Calculated properties

We ran ωB97M-V//ωB97X-D3(BJ) on the Sn⁺ + OH⁻ ion-pair channel in electron collisions with gas-phase Sn(OH) (remark: not checked against measurements) and found that its thermochemical reaction threshold ΔE(0 K) is 9.05 eV.
When the gas-phase dissociative electron attachment e⁻ + HfEtCl2 → HfCl2 + C2H5⁻ is calculated with PBE0-D3(BJ)//ωB97X-D3(BJ) (remark: not checked against measurements), the thermochemical reaction threshold ΔE(0 K) is 3.33 eV.
When the gas-phase electron-impact dissociative ionization e + TiOCl → TiO⁺ + Cl + 2e is calculated with ωB97M-V//ωB97X-D3(BJ) (remark: not checked against measurements), the thermochemical reaction threshold ΔE(0 K) is 11.47 eV.
We ran ωB97M-V//ωB97X-D3(BJ) on the gas-phase ion-pair formation e⁻ + c-C4F6 → C4F5⁺ (SMILES F[C]1C(F)=C(F)C1(F)F) + F⁻ + e⁻ (parent molecule: hexafluorocyclobutene) (remark: not checked against measurements) and found that its thermochemical reaction threshold ΔE(0 K) is 9.67 eV.
When the gas-phase dissociative ionization e⁻ + BCl2(OEt) → BCl2⁺ + OEt + 2 e⁻ is calculated with ωB97M-V//ωB97X-D3(BJ) (remark: not checked against measurements; a structure keeps a stray imaginary mode), the thermochemical reaction threshold ΔE(0 K) is 13.05 eV.
When the gas-phase dissociative electron attachment e⁻ + HfF2(NMe2)2 → HfF2(NMe2)⁻ + NMe2 is calculated with PBE0-D3(BJ)//ωB97X-D3(BJ) (remark: not checked against measurements), the thermochemical reaction threshold ΔE(0 K) is 3.23 eV.
When the electron-induced heterolysis SnF(OH)2 → SnF(OH)⁺ + OH⁻ in the gas phase is calculated with r²SCAN-D4//ωB97X-D3(BJ) (remark: not checked against measurements), the thermochemical reaction threshold ΔE(0 K) is 10.20 eV.
When the gas-phase dissociative ionization e⁻ + SnH2(OMe) → SnH2⁺ (as loosely held pieces) + OCH3 + 2 e⁻ is calculated with ωB97M-V//ωB97X-D3(BJ) (remark: not checked against measurements), the thermochemical reaction threshold ΔE(0 K) is 9.84 eV.
We ran B2GP-PLYP-D3(BJ)//ωB97X-D3(BJ) on gas-phase negative ion formation via e⁻ + Si2H3 → SiH2Si + H⁻ (parent molecule: disilenyl radical) (remark: not checked against measurements) and found that its thermochemical reaction threshold ΔE(0 K) is 2.21 eV.
When the gas-phase dissociative ionization e⁻ + Mo(allyl)2 → Mo(allyl) + allyl⁺ + 2 e⁻ is calculated with PBE0-D3(BJ)//ωB97X-D3(BJ) (remark: not checked against measurements; a ground state's spin is unsure), the thermochemical reaction threshold ΔE(0 K) is 11.31 eV.
We ran B2GP-PLYP-D3(BJ)//ωB97X-D3(BJ) on the gas-phase reaction e + TaHCl4 → TaHCl3 + Cl⁺ + 2e (remark: not checked against measurements) and found that its thermochemical reaction threshold ΔE(0 K) is 16.94 eV.
When the gas-phase dissociative ionization e⁻ + Ru(EtCp)(dmpd) → Ru(dmpd) + EtCp⁺ + 2 e⁻ (dmpd: 2,4-dimethylpentadienyl) is calculated with B2GP-PLYP-D3(BJ)//ωB97X-D3(BJ) (remark: not checked against measurements; a ground state's spin is unsure), the thermochemical reaction threshold ΔE(0 K) is 13.61 eV.
When the gas-phase dissociative ionization e⁻ + Ge(NHMe)4 → Ge(NHMe)3⁺ + NHMe + 2 e⁻ is calculated with B2GP-PLYP-D3(BJ)//ωB97X-D3(BJ) (remark: not checked against measurements), the thermochemical reaction threshold ΔE(0 K) is 9.04 eV.
When the gas-phase ion-pair formation e⁻ + TiCl2(OEt) → TiCl(OEt)⁺ + Cl⁻ + e⁻ is calculated with CCSD(T)//ωB97X-D3(BJ) (remark: not checked against measurements), the thermochemical reaction threshold ΔE(0 K) is 8.38 eV.
When the gas-phase electron-impact dissociative ionization e + BeCl2 → BeCl⁺ + Cl + 2e is calculated with B2GP-PLYP-D3(BJ)//ωB97X-D3(BJ) (remark: not checked against measurements), the thermochemical reaction threshold ΔE(0 K) is 14.15 eV.
We ran ωB97M-V//ωB97X-D3(BJ) on the fragmentation of gaseous Rh(NH2) into Rh⁻ and NH2 upon electron attachment (remark: not checked against measurements; an atom's spin-orbit lowering may be too small) and found that its thermochemical reaction threshold ΔE(0 K) is 1.73 eV.
When the gas-phase dissociative electron attachment e⁻ + BHEt2 → BHEt⁻ + C2H5 is calculated with r²SCAN-D4//ωB97X-D3(BJ) (remark: not checked against measurements; a ground state's spin is unsure), the thermochemical reaction threshold ΔE(0 K) is 3.96 eV.
We ran PBE0-D3(BJ)//ωB97X-D3(BJ) on the gas-phase dissociative ionization e⁻ + Nb(NtBu)(OH)3 → Nb(NtBu)(OH)2 + OH⁺ + 2 e⁻ (remark: not checked against measurements) and found that its thermochemical reaction threshold ΔE(0 K) is 17.90 eV.
We ran B2GP-PLYP-D3(BJ)//ωB97X-D3(BJ) on the gas-phase DEA reaction InBr2I + e⁻ → InBrI⁻ + Br (remark: not checked against measurements) and found that its thermochemical reaction threshold ΔE(0 K) is -0.20 eV.
When the gas-phase dissociative ionization e⁻ + GaMe(OH2) → GaMe + H2O⁺ + 2 e⁻ is calculated with CCSD(T)//ωB97X-D3(BJ) (remark: not checked against measurements), the thermochemical reaction threshold ΔE(0 K) is 12.72 eV.
We ran CCSD(T)//ωB97X-D3(BJ) on the gas-phase dissociative electron attachment e⁻ + W(CO)2(N2) → W(CO)(N2)⁻ + CO (remark: not checked against measurements; some of this molecule's thresholds have a large triples correction) and found that its thermochemical reaction threshold ΔE(0 K) is 0.86 eV.
When the gas-phase dissociative ionization e⁻ + YO(OH) → Y(OH)⁺ + O + 2 e⁻ is calculated with ωB97M-V//ωB97X-D3(BJ) (remark: not checked against measurements), the thermochemical reaction threshold ΔE(0 K) is 12.19 eV.
We ran B2GP-PLYP-D3(BJ)//ωB97X-D3(BJ) on the gas-phase dissociative electron attachment e⁻ + Sb(SiMe3)2 → Sb(SiMe3)⁻ + SiMe3 (remark: not checked against measurements) and found that its thermochemical reaction threshold ΔE(0 K) is 1.11 eV.
When the gas-phase dissociative ionization e⁻ + TiOF2 → TiOF⁺ + F + 2 e⁻ is calculated with B2GP-PLYP-D3(BJ)//ωB97X-D3(BJ) (remark: not checked against measurements), the thermochemical reaction threshold ΔE(0 K) is 14.05 eV.
We ran B2GP-PLYP-D3(BJ)//ωB97X-D3(BJ) on the electron-induced dipolar dissociation of gaseous PtO2 into O⁻ and PtO⁺ (remark: not checked against measurements) and found that its thermochemical reaction threshold ΔE(0 K) is 14.12 eV.
When the gas-phase dissociative electron attachment e⁻ + BMe(OH2) → B(OH2)⁻ (as loosely held pieces) + CH3 is calculated with r²SCAN-D4//ωB97X-D3(BJ) (remark: not checked against measurements), the thermochemical reaction threshold ΔE(0 K) is -2.06 eV.
We ran ωB97M-V//ωB97X-D3(BJ) on the gas-phase DEA reaction ZnClI + e⁻ → ZnI⁻ + Cl (remark: not checked against measurements) and found that its thermochemical reaction threshold ΔE(0 K) is 2.00 eV.
When the gas-phase dissociative ionization e⁻ + AlH(NMe3) → AlH + NMe3⁺ + 2 e⁻ is calculated with PBE0-D3(BJ)//ωB97X-D3(BJ) (remark: not checked against measurements), the thermochemical reaction threshold ΔE(0 K) is 8.32 eV.
We ran B2GP-PLYP-D3(BJ)//ωB97X-D3(BJ) on the gas-phase dissociative electron attachment e⁻ + GeH3(CF3) → GeH3⁻ + CF3 (remark: not checked against measurements) and found that its thermochemical reaction threshold ΔE(0 K) is 1.71 eV.
We ran B2GP-PLYP-D3(BJ)//ωB97X-D3(BJ) on the gas-phase dissociative ionization e⁻ + AsH2(NEtMe) → AsH(NEtMe) + H⁺ + 2 e⁻ (remark: not checked against measurements) and found that its thermochemical reaction threshold ΔE(0 K) is 16.31 eV.
When the gas-phase DEA reaction NH2OH + e⁻ → H2NO⁻ + H (parent molecule: hydroxylamine) is calculated with PBE0-D3(BJ)//ωB97X-D3(BJ) (remark: not checked against measurements), the thermochemical reaction threshold ΔE(0 K) is 3.05 eV.
We ran CCSD(T)//ωB97X-D3(BJ) on the gas-phase electron-impact dissociative ionization e + CS2 → CS⁺ + S + 2e (remark: not checked against measurements) and found that its thermochemical reaction threshold ΔE(0 K) is 15.78 eV.